Calculated properties

tusionite (MnSn(BO₃)₂), (101̄4) facet | r2SCAN meta-GGA | surface energy: 0.95 J/m2
Hg2SnSiAs4 (space group I-4), (121) surface | r2SCAN meta-GGA | surface energy: 0.52 J/m2
rock-salt PbPo(3 3 1) slab | r²SCAN+rVV10 | surface energy: 0.45 J/m2
orthorhombic K₂P₂S₆(1 1 0) slab (space group Immm) | r²SCAN+rVV10 | surface energy: 0.16 J/m2
A15 Nb₃Ge(3 1 0) slab | r2SCAN meta-GGA | surface energy: 2.16 J/m2
SnGeO4 (space group I-4), (100) surface | r2SCAN meta-GGA | surface energy: 0.65 J/m2
Cu2MnSn (space group Fm-3m), (331) surface | r2SCAN meta-GGA | surface energy: 1.04 J/m2
monoclinic Pt₃Si(1 1 1̄) slab | r2SCAN meta-GGA | surface energy: 1.59 J/m2
Y6N5 (space group C2/m), (131) surface | r2SCAN meta-GGA | surface energy: 1.09 J/m2
rhombohedral PbLa₃O₆(213̄1) slab (space group R3̄) | r2SCAN meta-GGA (remark: perhaps lowered by a distortion) | surface energy: 0.77 J/m2
cubic LiPt₇(1 1 0) slab (space group Fm3̄m) | r2SCAN meta-GGA | surface energy: 1.95 J/m2
orthorhombic Nb₃Pd(1 1 2) slab (space group Cmmm) | r2SCAN meta-GGA | surface energy: 2.20 J/m2
MgZn3Te4 (space group I-42m), (102) surface | r2SCAN meta-GGA | surface energy: 0.33 J/m2
Cu2InAlSe2S2 (space group P1), (010) surface | r2SCAN meta-GGA | surface energy: 0.46 J/m2
monoclinic Mn₅Fe₂(1 1 0) slab (space group C2/c) | r2SCAN meta-GGA | surface energy: 1.88 J/m2
orthorhombic Ca₃HgO₄(0 2 1) slab (space group Pmmn) | r²SCAN+rVV10 (remark: perhaps lowered by a distortion) | surface energy: 0.58 J/m2
triclinic P(1 0 2̄) slab (space group P1̄) | r²SCAN+rVV10 | surface energy: 0.13 J/m2
orthorhombic MgCo₂Mn₂O₈(1 1 0) slab (space group Imm2) | r2SCAN meta-GGA | surface energy: 1.02 J/m2
hexagonal Nb₂MnFe₃(0001) slab (space group P6₃/mmc) | r2SCAN meta-GGA | surface energy: 2.55 J/m2
tetragonal Nb₃Si₂(1 1 1) slab (space group P4/mbm) | r2SCAN meta-GGA | surface energy: 2.31 J/m2
monoclinic Li₂ZnF₄(1 1 1̄) slab (space group C2/m) | r2SCAN meta-GGA | surface energy: 0.45 J/m2
orthorhombic PbSn₃O₈(0 1 0) slab (space group Immm) | r2SCAN meta-GGA | surface energy: 1.10 J/m2
double perovskite La₂MgZrO₆(1 0 0) slab | r²SCAN+rVV10 | surface energy: 1.52 J/m2
monoclinic Zr₂CO(1 0 0) slab (space group C2/c) | r2SCAN meta-GGA | surface energy: 1.71 J/m2
rhombohedral Bi₂Te₃(0001) slab | r²SCAN+D4 | surface energy: 0.13 J/m2
orthorhombic Mn₆Fe₂Co(1 0 0) slab (space group Amm2) | r2SCAN meta-GGA | surface energy: 1.90 J/m2
tetragonal Rb₂HgSnTe₄(1 1 0) slab (space group I4̄2m) | r²SCAN+rVV10 (remark: may be polar) | surface energy: 0.63 J/m2
BaAu2GeS4 (space group I222), (010) surface | r²SCAN+rVV10 | surface energy: 0.30 J/m2
orthorhombic Sr₃Cu₄Zn₄(1 1 0) slab (space group Immm) | r2SCAN meta-GGA | surface energy: 0.75 J/m2
A15 Nb₃Ir(2 1 1) slab | r2SCAN meta-GGA | surface energy: 2.82 J/m2
orthorhombic V₅GaC₂(1 2 1) slab (space group Immm) | r²SCAN+rVV10 | surface energy: 2.96 J/m2
monoclinic La₂(CN₂)₃(1 0 0) slab (space group C2/m) | r2SCAN meta-GGA | surface energy: 0.43 J/m2